DFT results

compound, space group, method, lowest optical phonon at the zone centre (negative if imaginary) [cm⁻¹]
V3Mn3Ga2N2, No. 115, MACE-MPA-0 (machine-learned potential), 101.9